MnP (Pnma, no. 62) by GGA-PBEsol → E_f -0.74 eV per atom [experiment: formation enthalpy -27 kcal/mol (298 K)]